| compound | symmetry | functional | result |
|---|---|---|---|
| SrSn2 | R-3m, no. 166 | DFT-r2SCAN | net magnetization 0.00 Bohr magnetons per atom |
| LiAlGe2As4 | I-4, no. 82 | DFT-HSE06 | calculated minimum direct band gap 1.49 eV |